Simulation summary

According to HISS, C on O's site near the interface of amorphous Al2O3 on amorphous InGaZn4O7 (6.6 Å into the amorphous InGaZn4O7 from interface 1) (remark: one site in one model; a metastable level in HSE06; the glass itself may hold the carrier; includes a wider rearrangement of the stack; the same calculation in HSE06 missed its lab check) has a (+1/0) charge transition level above the VBM of amorphous InGaZn4O7 of 2.67 eV, a (0/-1) charge transition level above the VBM of amorphous InGaZn4O7 of 3.23 eV and a (-1/-2) charge transition level above the VBM of amorphous InGaZn4O7 of 2.55 eV.
At the r2SCAN meta-GGA level, N on O's site near the interface of amorphous HfO2 on amorphous InGaZn4O7 (0.7 Å into the amorphous HfO2 from interface 2, at a site bonded to 3 Hf) (remark: one site in one model; the defect moves or rebonds away from this site; includes a wider rearrangement of the stack; not converged with the cell's size; its depth differs with its charge; the same calculation in HSE06 missed its lab check) shows a (+5/+4) charge transition level above the VBM of amorphous InGaZn4O7 of 1.07 eV.